Calculated properties

At the r2SCAN+rVV10 level, the band of the umbrella of CH3 bonded to two Al (one mode per cell) at the reacting site after the step O-SiMe3* + Al2Me6 → O-Al2Me5* + SiMe4 (earlier: SiMe3(NMe2) binds at O-H and loses NMe2 as HNMe2) on α-cristobalite SiO₂(101) with a single-silanol density of 4.9 nm⁻² (1.6 nm² cell) (remark: such values missed their lab check in r2SCAN+rVV10; the product may have lower forms) shows a harmonic normal-mode frequency of 933 1/cm and a harmonic wavenumber ν̃ of the deuterated analogue (D instead of H) of 733 1/cm.